Computed values

At the r²SCAN level, substitutional N on the C site at the (111) intrinsic stacking fault in cubic C (Fd-3m, cubic) (defect charge 0, associated charge carrier included, high-doping limit) (remark: not checked against measurements) shows a segregation energy at the site closest to the fault plane (negative = bound) of -0.210 eV.
According to rev-vdW-DF2, Zr-for-N substitution at one site 0.8 Å below the N-terminated epsilon-TaN(10-11) surface (Zr displaced from the lattice site after relaxation) (remark: this method missed its lab check on pure metals; reference state: metastable, as a structure with a displaced host atom lies over 1 eV lower) has a segregation energy relative to the equivalent site 4.8 Å below the surface (negative if this site is favored) of -8.65 eV.
According to rev-vdW-DF2, a single As-for-Ti substitution 1.3 Å deep in the Si-terminated C49-TiSi₂(021) slab (axes a < c < b, As relaxes off the site) (remark: this method missed its lab check on pure metals; the real surface would probably be partly covered by its own adatoms; metastable, as the impurity lies lower away from the site; reference state: metastable, as a structure with a displaced host atom lies lower) has a segregation energy relative to the equivalent site 4.5 Å below the surface (negative if this site is favored) of -1.98 eV.